We ran TASK on a film, in (111) orientation, of Cs₂ThI₆ (≈14-Å-thick layer, indices in the ordered crystal's lattice basis) and found that its calculated E_g^dir is 4.070 eV.